First-principles data

HfMoGa6 (space group P4/mmm), Ta dopant on a Hf site, 1 in 4 by DFT-PBEsol → substitution energy 0.89 eV
YScAgZn (space group F-43m), (110) surface, 9.8 Å film by AM05 → work function 2.80 eV
V2PtNi8 (100) (space group C2/m), 12.4 Å film by vdW-DF3-opt2 → work function 5.02 eV
Ta2NbV2N5 (space group P3m1) by TM → density of states within about 0.4 eV of the Fermi level 0.133 states/eV per atom
In2PSb (10-10) (space group P-3m1), 3.4 Å film by PET-OMat-S (machine-learned potential) → surface energy 0.35 J/m2
Mg3Zr4 (0001) (space group P63/m), 9.9 Å film by DFT-PBEsol → work function 4.06 eV
Ba3Au, film with its surfaces parallel to the (11-20) planes, about 14 Å thick, with Cu for the outermost Au by DFT-HSE06 → calculated band gap 0.00 eV
CsTiTeSe (space group Cc) by DFT-HSE06 → calculated band gap 1.89 eV
Li8Te3S (space group Pm-3m) by DFT (LDA) (remark: doubtful: it includes the strain energy of another functional's geometry) → energy of mixing from Li2S and Li2Te in the Fm-3m structure 27.54 meV/atom
MgLaRu (space group P-62m) by MACE-MPA-0 (machine-learned potential) (remark: without LO-TO splitting) → highest zone-center phonon 280 cm-1
AgCu2VSe4 (space group P-42m), neutral Ag vacancy, 32-atom cell by DFT-r2SCAN → mean outward shift of the defect site's first shell of neighbours -0.145 Å, largest shift of a host atom 0.149 Å
Pb3CdSSe3 (space group Cm) by DFT-PBEsol → lowest optical phonon at the zone centre (negative if imaginary) 46.84 cm⁻¹
Sb2Te5 (space group C2/m) by MACE-MPA-0+D3(BJ) (machine-learned potential) (remark: doubtful: it relaxed to a cell whose proportions differ from the given one's by over 8%) → formation energy 0.03 eV/atom
Ni7Li3Cu2 (space group Pmm2) by DFT-HSE06 → density of states within about 0.4 eV of the Fermi level 0.289 states/eV per atom, spin polarisation near the Fermi level -22.49 %, largest spin moment on one atom 0.837 μB
CoZnSb (space group F-43m), P dopant on a Sb site, 1 in 8 by PBEsol+DMFT → largest lasting moment of a d shell in the paramagnet 0.226 μB, largest instantaneous moment of a d shell 1.347 μB
Mg5ZnO6 (space group P-4m2) by DFT-HSE06 → lattice constant a 5.583 Å, lattice constant c 5.573 Å
Sr2Pt3AuGa4 (space group C222), Al dopant on a Ga site (site 2 of 3), 1 in 12 by BEEF-vdW → density of states within about 0.4 eV of the Fermi level 0.497 states/eV per atom
Y2Mg3SiGe (space group P-1) by DFT-HSE06 → calculated band gap 0.00 eV
Bi2Sb2Te3 (space group R-3m), neutral Te-on-Sb antisite, 28-atom cell by DFT-HSE06 → calculated gap between filled and empty levels 0.000 eV
ZnSiO3 (100) (space group Pnma), 9.8 Å film by DFT-r2SCAN → calculated smallest direct gap 3.212 eV
HfTaFe4 (space group F-43m), neutral Ta vacancy, 24-atom cell by rSCAN (remark: doubtful) → net spin moment of the cell 29.13 μB
In3PSb2 (space group P-3m1), neutral Sb antisite on the P site, 24-atom cell by DFT-r2SCAN → density of states within about 0.4 eV of the Fermi level 0.460 states/eV per atom
NaYP2O7 (space group P21), Ge substituting for P (site 1 of 2), 1 in 8 by vdW-DF-cx → calculated widest gap near the Fermi level 4.978 eV, calculated gap between filled and empty levels 0.062 eV
Sc2GeN (11-20) (space group P63/mmc), 8.0 Å film by DFT (LDA) (remark: doubtful: it includes the strain energy of another functional's geometry) → surface energy 1.94 J/m2